Simulation summary

a-InGaZnO4 with interstitial H, N = 168 atoms, sample 1, E_F − E_CBM = 0, with respect to ½H2 / HISS (remark: a learned potential made the glass; the activation energy is too high, to judge by measurements) / sum of the lowest formation energy and the long-range migration barrier, charge +1 0.70 eV
H_i in a-In-Ga-Zn-O (In:Ga:Zn = 3:1:2), mean over samples, Fermi level at the conduction band minimum, against ½H2 / HSE06 (remark: a learned potential made the glass; the activation energy is too high, to judge by measurements) / sum of the lowest formation energy and the long-range migration barrier, charge +1 -0.03 eV